Simulation summary

## bcc Fe (001) [Im-3m], film thickness 4.3 Å
DFT (PBEsol) results
net moment: 2.8 μB per atom

## Cu, slab model of the (001) surface, ca. 11 Å thick, outermost copper exchanged for cobalt
WC results
net moment: 0.6 μB per atom